Relaxed structures from a DFT study of an O vacancy holding one H in amorphous In-Ga-Sn oxide (In:Ga:Sn = 1:1:1)

They can include metastable forms and reference structures, such as a clean host or a free molecule. Learned potentials proposed many of the starting structures, and made any amorphous part.

A periodic cell (Ga19HIn19O94Sn19, charge -1), relaxed in r2SCAN:
152
Lattice="12.5492 0 0 0 12.5492 0 0 0 12.5492" pbc="T T T"
In 9.298 0.073 0.235
Ga 10.391 6.598 0.176
O 7.607 9.342 0.16
Sn 3.936 5.436 0.328
O 3.449 3.544 0.443
O 12.471 9.716 0.409
O 2.722 10.712 0.406
In 6.156 10.747 0.547
O 12.245 6.593 0.612
O 11.467 0.139 0.734
O 2.271 1.191 0.794
O 9.201 2.049 0.935
O 6.084 2.264 0.902
Sn 3.541 8.851 1.036
O 4.793 12.499 1.009
In 0.091 1.799 1.06
Ga 6.977 3.838 1.303
O 0.853 3.909 1.381
Sn 9.16 8.904 1.354
Ga 11.711 11.027 1.428
O 7.576 12.148 1.405
O 3.712 6.944 1.517
O 9.08 6.872 1.548
Ga 0.26 8.143 1.46
Ga 3.006 12.182 1.451
O 9.902 10.737 1.72
O 5.517 4.94 1.75
O 5 9.764 2.061
In 2.792 2.885 2.335
O 1.805 8.852 2.292
Sn 6.079 0.916 2.38
O 11.228 2.823 2.45
O 8.412 4.202 2.448
O 11.282 8.393 2.559
Ga 9.43 2.293 2.792
Sn 12.125 4.558 2.832
O 8.029 9.432 2.968
Ga 8.833 5.845 3.075
O 0.013 11.135 3.083
Ga 8.349 11.486 3.089
O 9.668 0.38 3.25
O 1.315 1.594 3.153
O 4.315 1.603 3.178
O 2.984 11.53 3.167
O 7.531 1.986 3.272
O 0.628 6.251 3.36
Ga 4.98 5.16 3.512
O 3.234 4.508 3.643
O 10.614 5.668 3.612
O 6.525 11.898 3.631
Sn 1.646 10.098 3.914
In 5.154 10.452 4.088
Sn 11.675 7.35 4.268
In 11.111 11.957 4.305
O 5.198 6.745 4.368
O 7.977 6.794 4.401
O 0.252 3.901 4.602
O 6.271 4.324 4.581
In 3.254 0.527 4.651
O 3.441 9.383 4.719
Ga 0.812 2.199 4.79
O 9.574 2.819 4.78
O 9.105 10.827 4.78
O 0.477 8.759 4.906
Sn 8.303 8.791 4.864
In 1.82 5.311 5.018
Sn 7.517 2.815 5.114
O 10.15 7.985 5.418
O 6.331 9.102 5.377
O 1.6 11.505 5.432
O 12.099 1.101 5.607
O 6.235 1.521 5.706
O 2.392 2.063 5.699
Sn 4.368 7.85 5.747
O 4.525 11.881 5.772
In 6.83 5.821 5.99
O 2.576 6.991 6.012
O 0.011 6.375 6.081
Ga 10.63 2.234 6.2
O 11.263 11.287 6.248
Ga 1.002 7.962 6.558
O 7.853 4.007 6.693
Ga 0.41 12.116 6.726
Sn 9.241 11.412 6.774
O 9.444 0.998 6.9
O 8.595 9.324 6.941
O 7.23 11.591 6.893
O 1.633 4.322 6.965
O 5.046 6.37 7.064
In 3.227 10.782 7.134
Sn 5.801 0.456 7.269
O 4.488 9.092 7.295
O 11.527 3.212 7.522
O 8.185 6.626 7.459
Sn 9.902 7.744 7.529
O 1.667 9.389 7.497
O 11.796 8.452 7.627
In 6.429 9.8 7.628
O 2.286 0.115 7.672
In 2.652 2.643 7.742
Sn 0.002 5.164 7.804
O 4.64 2.016 7.958
O 10.65 5.893 8.095
Ga 3.664 6.039 8.27
In 8.829 4.746 8.359
O 4.958 11.495 8.352
O 0.196 11.54 8.477
O 1.723 6.483 8.553
Ga 0.206 9.633 8.643
O 9.386 11.489 8.748
O 6.995 1.202 8.819
O 3.851 4.303 8.83
In 9.082 1.125 9.013
Ga 5.408 3.299 9.104
O 1.232 1.962 9.254
H 9.479 8.416 9.263
O 6.892 4.466 9.362
Sn 11.883 2.638 9.641
O 9.754 3.243 9.619
O 3.957 7.404 9.637
Sn 1.817 0.029 9.655
O 11.041 0.823 9.735
O 0.046 4.53 9.73
O 6.444 9.426 9.697
O 2.606 10.582 9.932
Sn 11.017 11.294 10.072
O 0.622 8.695 10.205
Sn 2.079 7.26 10.399
In 4.617 11.027 10.362
Ga 5.542 7.933 10.629
O 3.508 0.424 10.684
Ga 6.705 1.054 10.68
O 7.285 7.174 10.664
O 5.524 2.478 10.781
In 8.427 9.114 10.778
Ga 6.854 5.412 10.973
O 8.48 1.302 11.104
O 0.558 11.934 11.121
O 6.217 11.952 11.29
O 9.485 11.058 11.4
O 5.18 6.006 11.485
O 2.17 5.634 11.598
Sn 1.35 10.138 11.56
O 12.02 2.736 11.717
In 9.445 3.235 11.806
O 4.836 9.251 11.853
In 0.242 4.76 11.967
O 10.59 4.992 11.968
O 2.187 8.329 12.129
O 9.997 8.274 12.114
In 4.173 1.721 12.197
O 7.704 4.398 12.217

A periodic cell (Ga19HIn19O94Sn19, charge -1), relaxed in HSE06:
152
Lattice="12.5492 0 0 0 12.5492 0 0 0 12.5492" pbc="T T T"
O 7.635 9.396 0.132
In 9.322 0.074 0.23
Ga 10.413 6.61 0.192
Sn 3.919 5.452 0.334
O 12.499 9.739 0.379
O 2.719 10.73 0.403
O 3.432 3.569 0.474
In 6.156 10.759 0.544
O 12.268 6.638 0.56
O 11.489 0.155 0.76
O 2.284 1.21 0.81
O 9.214 2.048 0.926
O 6.055 2.289 0.92
Sn 3.541 8.877 1.028
O 4.794 12.514 1.014
In 0.084 1.828 1.08
Ga 6.95 3.862 1.322
Sn 9.155 8.923 1.331
O 0.803 3.931 1.393
Ga 0.273 8.171 1.427
Ga 11.738 11.031 1.407
O 7.583 12.152 1.387
O 3.723 6.976 1.49
Ga 3.01 12.195 1.454
O 9.105 6.903 1.564
O 9.938 10.72 1.725
O 5.487 4.95 1.777
O 4.991 9.79 2.05
O 1.807 8.871 2.279
Sn 6.061 0.928 2.372
In 2.791 2.883 2.354
O 11.196 2.822 2.475
O 8.383 4.224 2.464
O 11.327 8.38 2.554
Ga 9.4 2.29 2.789
Sn 12.115 4.524 2.885
O 8.041 9.43 2.954
O 1.262 1.644 3.109
Ga 8.839 5.861 3.078
O -0.001 11.113 3.096
Ga 8.295 11.486 3.077
O 9.611 0.37 3.236
O 4.302 1.592 3.194
O 2.937 11.556 3.176
O 7.497 2.009 3.266
O 0.624 6.202 3.402
Ga 4.959 5.157 3.54
O 10.62 5.675 3.603
O 6.482 11.892 3.588
O 3.218 4.493 3.675
Sn 1.651 10.094 3.921
In 5.16 10.428 4.103
In 11.016 11.874 4.232
Sn 11.697 7.347 4.254
O 5.187 6.735 4.404
O 7.971 6.797 4.408
O 0.232 3.865 4.646
O 6.241 4.319 4.617
In 3.294 0.501 4.681
O 3.446 9.354 4.662
Ga 0.79 2.157 4.777
O 9.536 2.788 4.794
O 9.048 10.83 4.77
O 0.49 8.75 4.908
Sn 8.299 8.785 4.854
Sn 7.492 2.82 5.12
In 1.803 5.285 5.056
O 10.158 7.976 5.386
O 6.342 9.101 5.365
O 1.61 11.494 5.473
O 12.058 1.055 5.566
O 6.3 1.456 5.713
O 2.36 2.004 5.686
Sn 4.33 7.847 5.753
O 4.531 11.846 5.791
In 6.817 5.83 6.001
O 2.554 6.989 6.008
O 0.016 6.364 6.11
Ga 10.612 2.208 6.197
O 11.189 11.219 6.179
Ga 0.991 7.967 6.58
Ga 0.264 12.056 6.6
O 7.844 4.015 6.691
Sn 9.202 11.395 6.775
O 9.463 0.959 6.917
O 8.609 9.307 6.919
O 7.217 11.568 6.888
O 1.64 4.281 6.985
O 5.035 6.39 7.078
In 3.208 10.814 7.21
Sn 5.811 0.449 7.293
O 4.472 9.121 7.258
O 8.204 6.615 7.448
O 11.509 3.189 7.517
Sn 9.915 7.728 7.493
O 1.645 9.4 7.514
O 11.788 8.459 7.622
In 6.411 9.797 7.628
In 2.684 2.575 7.73
O 2.578 0.209 7.792
Sn 0.002 5.127 7.801
O 4.72 2.078 7.907
O 10.652 5.881 8.077
In 8.839 4.737 8.347
Ga 3.678 6.027 8.303
O 5.024 11.472 8.383
O 0.317 11.64 8.356
O 1.753 6.46 8.576
Ga 0.16 9.68 8.648
O 9.379 11.486 8.738
O 7.021 1.166 8.828
O 3.864 4.297 8.846
In 9.096 1.109 9.023
Ga 5.424 3.321 9.114
O 1.224 1.972 9.243
H 9.489 8.425 9.248
O 6.915 4.47 9.381
Sn 1.831 0.058 9.635
Sn 11.887 2.629 9.649
O 9.757 3.24 9.631
O 11.05 0.813 9.721
O 0.013 4.527 9.724
O 3.97 7.407 9.657
O 6.502 9.389 9.672
O 2.632 10.606 9.924
Sn 11.03 11.278 10.02
O 0.667 8.708 10.186
Sn 2.089 7.27 10.397
In 4.601 11.092 10.385
Ga 5.55 7.965 10.627
O 3.483 0.44 10.74
Ga 6.718 1.051 10.68
O 7.267 7.174 10.721
O 5.522 2.458 10.773
In 8.437 9.084 10.758
Ga 6.841 5.412 10.991
O 8.488 1.298 11.109
O 0.557 11.909 11.056
O 6.218 11.958 11.299
O 9.582 11.07 11.4
O 5.16 5.972 11.49
Sn 1.381 10.149 11.53
O 2.152 5.658 11.608
O 12.05 2.74 11.713
In 9.424 3.247 11.81
O 4.851 9.287 11.845
In 0.233 4.766 11.975
O 10.588 4.983 12.021
O 9.984 8.269 12.11
O 2.22 8.357 12.107
In 4.164 1.755 12.209
O 7.688 4.395 12.233

A periodic cell (Ga19HIn19O94Sn19, charge +1), relaxed in r2SCAN:
152
Lattice="12.5492 0 0 0 12.5492 0 0 0 12.5492" pbc="T T T"
O 7.723 9.518 0.027
Ga 10.494 6.657 0.077
In 9.262 12.538 0.237
O 12.53 9.79 0.334
O 11.491 0.174 0.404
Sn 4.039 5.452 0.353
O 12.37 6.787 0.373
O 3.48 3.558 0.488
O 2.697 10.765 0.472
In 6.188 10.778 0.648
In 0.015 1.845 0.935
O 6.183 2.253 0.878
O 2.123 1.229 0.96
O 9.296 1.958 0.992
O 4.782 0.029 1.089
Sn 3.572 8.881 1.112
Ga 7.001 3.861 1.231
Sn 9.245 8.97 1.224
Ga 11.736 11.137 1.283
O 9.111 6.942 1.382
Ga 0.296 8.222 1.409
O 0.812 3.89 1.468
O 3.761 6.96 1.547
O 9.954 10.812 1.477
Ga 2.993 12.245 1.483
O 7.588 12.162 1.508
O 5.562 4.95 1.726
O 4.972 9.839 2.159
In 2.696 2.895 2.343
O 8.45 4.17 2.31
O 1.81 8.912 2.322
Sn 6.121 0.982 2.44
O 11.231 8.418 2.418
O 11.284 2.646 2.547
Ga 8.82 5.836 2.839
Ga 9.417 2.221 2.87
Sn 12.039 4.462 2.917
O 8.156 9.527 2.888
O 0.01 11.363 2.898
O 4.388 1.751 3.224
O 0.508 6.241 3.276
Ga 8.298 11.474 3.306
O 2.981 11.667 3.251
O 7.558 2.013 3.368
O 9.659 0.223 3.469
Ga 4.916 5.096 3.454
O 10.537 5.675 3.541
O 1.52 1.661 3.595
O 3.164 4.527 3.588
O 6.485 11.963 3.709
Sn 1.519 10.296 3.825
O 7.853 6.735 4.089
In 4.936 10.705 4.112
Sn 11.542 7.378 4.169
O 5.105 6.702 4.326
In 11.419 12.252 4.442
O 6.093 4.192 4.553
In 3.207 0.815 4.682
O 9.534 3.026 4.709
O 0.175 3.959 4.735
Sn 8.041 8.634 4.711
O 0.283 8.907 4.694
In 1.78 5.367 4.912
O 3.198 9.645 4.934
O 6.04 9.172 5.131
O 8.671 10.525 5.144
Ga 0.777 2.274 5.164
Sn 7.539 2.912 5.228
O 1.026 11.575 5.342
O 10.033 8.013 5.43
O 11.779 1.406 5.586
Sn 4.349 8.019 5.61
In 6.596 5.934 5.737
O 2.603 7.112 5.679
O 4.413 12.096 5.831
O 6.827 1.256 5.924
O 0.025 6.597 5.943
O 2.301 2.002 6.132
Ga 1.147 8.079 6.103
Ga 10.669 2.764 6.201
O 11.016 11.278 6.263
O 7.634 4.426 6.6
O 7.654 7.756 6.619
O 1.726 4.689 6.957
O 5.026 6.628 7.035
Ga 0.196 11.17 6.999
In 3.223 10.858 7.15
Sn 9.15 10.927 7.065
O 10.404 5.43 7.159
O 9.225 2.477 7.28
O 4.372 9.161 7.318
O 1.188 9.423 7.32
O 7.121 11.226 7.322
Sn 5.849 0.429 7.38
Sn 9.681 7.376 7.404
O 11.941 3.352 7.537
Sn 12.471 5.432 7.712
In 6.436 9.277 7.663
O 4.748 2.184 7.846
In 2.774 3.077 7.835
O 1.636 12.074 7.854
In 8.882 4.412 8.259
Ga 3.785 6.24 8.325
O 11.58 7.423 8.257
O 9.13 9.224 8.265
O 4.561 11.883 8.487
O 1.939 6.74 8.57
O 11.855 10.508 8.637
Ga 0.039 8.837 8.719
O 9.523 11.973 8.671
H 8.812 6.509 8.754
O 7.041 1.203 8.881
O 4.025 4.491 8.887
In 9.169 1.423 9.027
Ga 5.521 3.328 9.101
O 1.536 2.07 9.294
O 7.009 4.456 9.354
O 11.321 1.052 9.455
Sn 12.136 2.869 9.573
Sn 2.04 0.128 9.716
O 0.09 4.841 9.69
O 6.346 9.478 9.746
O 9.987 3.389 9.828
O 4.104 7.493 9.777
O 2.712 10.599 10.014
Sn 11.114 11.72 10.008
O 0.692 8.591 10.359
In 4.757 10.982 10.376
Sn 2.222 7.237 10.496
O 7.373 7.266 10.591
In 8.491 9.195 10.62
Ga 6.786 1.061 10.717
O 5.578 2.481 10.772
Ga 5.62 7.965 10.822
O 0.494 11.829 10.807
Ga 6.994 5.479 10.913
O 3.521 0.398 10.964
O 8.595 1.293 11.117
O 9.749 11.016 11.215
O 6.282 11.982 11.366
Sn 1.45 10.14 11.542
O 12.328 2.831 11.613
O 2.317 5.607 11.643
O 5.357 6.07 11.58
In 9.518 3.25 11.924
O 10.019 8.276 11.904
O 4.919 9.296 12.008
In 0.36 4.844 12.055
O 7.769 4.416 12.162
O 2.305 8.364 12.168
In 4.306 1.796 12.285
O 10.739 4.894 12.371

A periodic cell (Ga19HIn19O94Sn19, charge +1), relaxed in HSE06:
152
Lattice="12.5492 0 0 0 12.5492 0 0 0 12.5492" pbc="T T T"
O 7.714 9.535 0
Ga 10.492 6.68 0.073
In 9.305 0.02 0.232
Sn 4.034 5.478 0.355
O 12.352 6.79 0.412
O 12.526 9.823 0.394
O 3.486 3.588 0.495
O 2.685 10.783 0.476
O 11.513 0.18 0.559
In 6.173 10.812 0.571
In 0.015 1.884 0.946
O 6.178 2.29 0.865
O 2.118 1.256 0.964
O 9.313 1.994 0.957
O 4.775 0.078 1.059
Sn 3.576 8.911 1.096
Ga 6.989 3.896 1.229
Sn 9.212 8.987 1.203
O 9.134 6.973 1.398
Ga 0.279 8.233 1.432
Ga 11.748 11.134 1.412
O 7.586 12.179 1.436
O 0.804 3.911 1.485
O 3.786 6.999 1.521
O 9.952 10.803 1.483
Ga 2.995 12.269 1.474
O 5.547 4.966 1.735
O 4.999 9.883 2.082
In 2.7 2.911 2.34
O 8.45 4.206 2.304
O 1.804 8.923 2.29
Sn 6.116 1.008 2.402
O 11.258 2.704 2.535
O 11.259 8.421 2.478
Ga 9.385 2.309 2.829
Ga 8.849 5.864 2.855
O 8.167 9.536 2.899
Sn 12.062 4.47 2.955
O 12.516 11.312 3.088
O 4.399 1.771 3.202
Ga 8.271 11.475 3.197
O 2.967 11.68 3.229
O 7.537 2.051 3.337
O 0.531 6.218 3.34
O 9.59 0.233 3.416
Ga 4.919 5.08 3.469
O 10.564 5.691 3.54
O 1.546 1.663 3.591
O 3.167 4.52 3.614
O 6.492 11.977 3.643
Sn 1.582 10.241 3.847
O 7.884 6.759 4.108
In 4.988 10.682 4.059
Sn 11.578 7.379 4.205
O 5.128 6.676 4.345
In 11.225 12.224 4.466
In 3.241 0.815 4.647
O 6.106 4.206 4.567
O 3.338 9.487 4.633
O 9.516 2.997 4.718
O 0.191 3.921 4.749
Sn 8.082 8.649 4.735
O 0.368 8.851 4.736
In 1.786 5.343 4.953
O 6.088 9.169 5.132
Ga 0.781 2.231 5.157
Sn 7.526 2.914 5.218
O 8.753 10.516 5.164
O 11.77 1.358 5.55
O 10.064 7.994 5.462
Sn 4.35 8.014 5.565
O 1.443 11.339 5.553
In 6.619 5.957 5.75
O 2.631 7.064 5.765
O 4.465 12.099 5.763
O 6.814 1.273 5.916
O 0.022 6.563 5.983
O 2.298 1.944 6.132
Ga 10.655 2.711 6.206
Ga 1.164 8.017 6.186
O 11.105 11.212 6.259
O 7.634 4.424 6.588
O 7.686 7.795 6.635
O 1.683 4.639 6.975
In 3.167 10.986 7.046
Ga 0.244 11.077 7.04
O 5.079 6.724 7.059
Sn 9.177 10.86 7.089
O 10.382 5.409 7.166
O 4.281 9.253 7.193
O 9.215 2.454 7.293
O 7.156 11.204 7.313
Sn 5.87 0.419 7.365
Sn 9.676 7.355 7.424
O 1.131 9.336 7.408
O 11.902 3.305 7.546
In 6.337 9.307 7.595
Sn 12.426 5.377 7.709
O 4.748 2.166 7.847
In 2.762 3.042 7.829
O 1.571 12.074 7.952
In 8.869 4.389 8.248
Ga 3.793 6.264 8.302
O 11.547 7.358 8.304
O 9.203 9.208 8.317
O 4.571 11.857 8.423
O 1.957 6.723 8.59
O 9.603 12.01 8.583
H 8.774 6.495 8.74
O 11.833 10.466 8.675
O 4.032 4.498 8.809
Ga 12.523 8.781 8.781
O 7.048 1.161 8.869
In 9.162 1.415 9.043
Ga 5.504 3.335 9.084
O 1.502 2.072 9.296
O 7.001 4.452 9.35
O 11.282 1.066 9.581
Sn 12.121 2.866 9.592
O 0.067 4.821 9.671
O 6.325 9.468 9.682
Sn 1.977 0.138 9.781
O 9.965 3.387 9.823
O 4.106 7.506 9.761
Sn 11.105 11.708 9.995
O 2.68 10.641 10.074
In 4.727 10.974 10.313
O 0.683 8.573 10.401
Sn 2.238 7.252 10.492
O 7.356 7.277 10.604
In 8.477 9.186 10.598
Ga 6.767 1.056 10.697
O 5.571 2.48 10.749
Ga 5.611 7.985 10.796
O 3.5 0.463 10.932
Ga 6.969 5.489 10.898
O 0.448 11.818 10.852
O 8.564 1.298 11.114
O 9.718 11.065 11.192
O 6.223 11.98 11.311
O 12.351 2.858 11.628
O 5.329 6.064 11.56
Sn 1.426 10.139 11.573
O 2.297 5.64 11.658
In 9.485 3.289 11.899
O 10 8.298 11.908
O 4.914 9.316 11.966
In 0.348 4.866 12.061
O 7.753 4.45 12.162
O 2.326 8.387 12.154
In 4.293 1.832 12.265
O 10.722 4.935 12.28

A periodic cell (Ga19HIn19O94Sn19, charge +1), relaxed in r2SCAN:
152
Lattice="12.5492 0 0 0 12.5492 0 0 0 12.5492" pbc="T T T"
O 7.801 9.462 0.098
Ga 10.464 6.517 0.244
In 9.356 0.044 0.303
Sn 4.131 5.474 0.25
O 3.551 3.588 0.383
O 12.479 9.741 0.417
O 2.663 10.755 0.446
In 6.222 10.746 0.504
O 12.339 6.6 0.583
O 11.53 0.129 0.67
O 2.228 1.224 0.846
O 6.246 2.269 0.824
In 0.097 1.825 0.935
O 9.284 2.047 0.906
O 4.792 0.011 1.032
Sn 3.588 8.877 1.021
Ga 7.064 3.88 1.229
O 0.895 3.862 1.399
Ga 0.294 8.142 1.432
Sn 9.263 8.899 1.38
O 7.613 12.151 1.392
O 3.793 6.959 1.452
Ga 11.76 11.054 1.478
Ga 3.006 12.213 1.487
O 9.113 6.869 1.568
O 5.613 4.963 1.711
O 9.952 10.762 1.703
O 5.036 9.838 2.019
O 1.833 8.849 2.241
Sn 6.175 0.968 2.331
In 2.81 2.972 2.256
O 8.472 4.212 2.405
O 11.308 2.734 2.45
O 11.279 8.389 2.517
Ga 9.468 2.29 2.786
Sn 12.133 4.483 2.868
O 8.066 9.472 2.942
O 4.499 1.836 3.087
Ga 8.837 5.843 3.098
O 0.05 11.177 3.13
Ga 8.379 11.524 3.116
O 9.724 0.359 3.229
O 3.006 11.628 3.248
O 7.61 1.968 3.306
O 0.619 6.204 3.304
O 1.698 1.626 3.434
Ga 5.077 5.149 3.47
O 3.336 4.519 3.617
O 10.625 5.643 3.637
O 6.551 11.965 3.628
Sn 1.689 10.088 3.865
In 5.088 10.602 4.006
Sn 11.668 7.33 4.22
O 5.316 6.714 4.36
In 11.192 12.065 4.399
O 6.372 4.333 4.549
O 8.072 6.849 4.464
O 3.512 9.326 4.492
In 3.452 0.869 4.562
O 0.36 3.869 4.604
O 9.583 2.94 4.715
O 0.545 8.657 4.769
Sn 8.254 8.877 4.844
O 9.022 10.875 4.839
In 1.889 5.315 4.885
Ga 0.885 2.158 4.979
Sn 7.575 2.822 5.146
O 11.929 1.225 5.363
O 10.218 8.126 5.446
O 6.256 9.179 5.372
Sn 4.443 7.925 5.622
O 6.149 1.658 5.736
O 1.496 10.984 5.675
O 4.493 12.036 5.697
O 2.675 6.992 5.859
O 2.349 1.833 6.05
In 6.816 5.803 5.984
O 0.006 6.423 6.016
Ga 10.624 2.293 6.105
O 11.15 11.238 6.315
Ga 1.166 7.855 6.369
O 7.949 4.031 6.731
O 9.357 1.062 6.768
Sn 9.148 11.452 6.835
O 1.683 4.445 6.879
O 8.478 9.346 6.953
In 3.198 11.008 6.993
O 7.138 11.632 6.961
O 5.089 6.549 7.052
Ga 0.232 10.948 7.125
O 4.212 9.206 7.179
Sn 5.789 0.577 7.307
O 11.587 3.268 7.43
Sn 9.656 7.672 7.368
O 8.005 6.654 7.498
O 0.417 9.012 7.493
Sn 12.521 5.169 7.647
In 6.243 9.837 7.566
In 2.699 2.9 7.825
O 10.672 6.001 7.896
O 1.597 12.034 7.916
O 4.598 2.073 8.057
Ga 3.757 6.174 8.271
O 4.757 11.685 8.314
In 8.79 4.827 8.49
O 1.827 6.636 8.471
O 7.021 1.292 8.811
O 9.327 11.683 8.821
In 9.1 1.337 8.864
O 3.863 4.431 8.857
O 11.993 10.676 8.88
O 10.168 8.525 9.123
Ga 11.98 8.864 9.054
Ga 5.39 3.358 9.186
O 11.238 0.954 9.279
O 1.381 1.991 9.253
O 6.787 4.531 9.319
Sn 12.01 2.757 9.543
O 9.88 3.226 9.609
O 0.109 4.654 9.611
O 6.158 9.548 9.593
O 4 7.461 9.677
Sn 1.86 0.068 9.789
O 2.568 10.571 10.036
Sn 10.975 11.753 10.105
H 8.915 5.632 10.163
In 4.642 11.006 10.326
Sn 2.129 7.225 10.399
O 0.482 8.443 10.435
O 7.354 7.437 10.568
Ga 5.57 8.024 10.641
Ga 6.811 1.048 10.674
O 3.518 0.409 10.777
O 5.587 2.439 10.794
Ga 7.15 5.583 10.843
In 8.718 9.031 10.796
O 8.639 1.209 11.04
O 0.394 11.894 11.011
O 6.23 11.982 11.28
O 9.819 10.967 11.444
O 5.421 6.127 11.476
O 12.228 2.729 11.583
O 2.275 5.611 11.568
Sn 1.341 10.105 11.574
In 9.459 3.247 11.767
O 4.894 9.312 11.903
In 0.366 4.769 11.997
O 2.279 8.356 12.081
In 4.285 1.731 12.242
O 7.773 4.444 12.157
O 10.742 4.853 12.19
O 10.126 8.198 12.157

A periodic cell (Ga19HIn19O94Sn19, charge +1), relaxed in HSE06:
152
Lattice="12.5492 0 0 0 12.5492 0 0 0 12.5492" pbc="T T T"
O 7.828 9.466 0.102
Sn 4.143 5.488 0.247
In 9.368 0.053 0.302
Ga 10.489 6.515 0.269
O 3.537 3.615 0.384
O 12.504 9.751 0.413
In 6.239 10.748 0.491
O 2.662 10.76 0.452
O 12.355 6.616 0.603
O 11.551 0.149 0.681
O 6.233 2.299 0.832
O 2.228 1.237 0.867
In 0.102 1.851 0.946
O 9.315 2.056 0.895
O 4.783 0.042 1.02
Sn 3.596 8.897 1.012
Ga 7.054 3.905 1.247
O 3.789 6.979 1.419
Ga 0.295 8.165 1.444
Sn 9.277 8.912 1.389
O 7.62 12.157 1.376
O 0.885 3.871 1.451
Ga 11.781 11.065 1.47
Ga 3.009 12.217 1.493
O 9.148 6.89 1.587
O 5.592 4.973 1.716
O 9.98 10.758 1.686
O 5.035 9.869 2.003
O 1.842 8.851 2.237
Sn 6.162 0.98 2.311
In 2.822 2.976 2.262
O 8.45 4.24 2.431
O 11.297 2.745 2.46
O 11.313 8.383 2.554
Ga 9.46 2.273 2.784
Sn 12.123 4.468 2.927
O 8.101 9.487 2.951
O 4.49 1.823 3.094
Ga 8.86 5.864 3.112
O 0.039 11.134 3.142
Ga 8.356 11.535 3.12
O 9.713 0.341 3.23
O 2.979 11.623 3.247
O 7.593 1.978 3.286
O 0.62 6.164 3.349
O 1.7 1.652 3.443
Ga 5.06 5.167 3.47
O 3.332 4.515 3.621
O 6.533 11.97 3.589
O 10.64 5.66 3.662
Sn 1.686 10.049 3.887
In 5.08 10.616 3.996
O 5.323 6.728 4.349
Sn 11.71 7.34 4.258
In 11.172 12.013 4.387
O 8.074 6.87 4.467
O 3.53 9.323 4.46
In 3.427 0.86 4.553
O 6.334 4.338 4.559
O 9.545 2.899 4.715
O 0.33 3.849 4.659
O 0.613 8.6 4.831
In 1.893 5.287 4.895
Sn 8.258 8.89 4.851
O 8.995 10.885 4.857
Ga 0.868 2.131 4.99
Sn 7.542 2.842 5.121
O 11.906 1.187 5.31
O 6.265 9.191 5.358
O 10.218 8.116 5.453
Sn 4.44 7.934 5.597
O 6.2 1.62 5.745
O 1.496 10.971 5.673
O 4.485 12.04 5.671
O 2.701 6.962 5.811
In 6.813 5.821 5.965
O 2.337 1.822 6.054
Ga 10.583 2.206 6.073
O 12.544 6.407 6.051
O 11.135 11.226 6.311
Ga 1.226 7.752 6.51
O 7.917 4.046 6.704
O 9.354 1.016 6.808
O 1.639 4.442 6.887
Sn 9.138 11.441 6.853
O 5.115 6.593 7.032
O 8.482 9.338 6.951
In 3.199 11.032 6.973
O 7.131 11.619 7.004
O 4.206 9.229 7.138
Ga 0.221 10.898 7.106
Sn 5.802 0.588 7.325
O 11.521 3.166 7.396
Sn 9.634 7.646 7.354
Sn 12.37 5.018 7.511
O 7.972 6.663 7.496
O 0.361 8.977 7.478
In 6.232 9.823 7.547
In 2.694 2.918 7.815
O 10.572 5.912 7.793
O 1.58 11.982 7.923
O 4.607 2.104 8.028
Ga 3.818 6.214 8.273
O 4.722 11.732 8.304
O 1.954 6.784 8.405
In 8.743 4.815 8.473
O 7.03 1.288 8.823
O 3.868 4.456 8.821
O 9.35 11.686 8.827
In 9.109 1.329 8.898
O 11.966 10.655 8.867
O 10.182 8.455 9.114
Ga 11.979 8.849 9.058
O 1.368 1.969 9.213
Ga 5.372 3.369 9.188
O 6.775 4.527 9.34
O 11.223 0.977 9.386
O 0.087 4.651 9.472
Sn 12.027 2.765 9.58
O 9.884 3.229 9.632
O 6.109 9.563 9.563
O 4.06 7.448 9.716
Sn 1.858 0.058 9.77
O 2.587 10.582 10.049
Sn 10.99 11.737 10.1
H 8.9 5.615 10.155
In 4.644 11.023 10.306
Sn 2.168 7.259 10.367
O 0.512 8.45 10.422
O 7.37 7.464 10.577
Ga 6.796 1.053 10.679
Ga 5.596 8.058 10.656
O 3.486 0.429 10.774
O 5.555 2.427 10.786
Ga 7.155 5.599 10.847
In 8.77 9.004 10.825
O 0.403 11.868 10.984
O 8.615 1.221 11.058
O 6.209 11.988 11.279
O 9.833 10.977 11.439
O 2.264 5.642 11.532
O 5.449 6.138 11.507
O 12.351 2.786 11.589
Sn 1.362 10.108 11.573
In 9.433 3.278 11.77
O 4.918 9.333 11.915
O 2.318 8.379 12.05
In 0.402 4.8 12.067
In 4.253 1.746 12.236
O 7.775 4.47 12.178
O 10.764 4.857 12.193
O 10.153 8.197 12.184
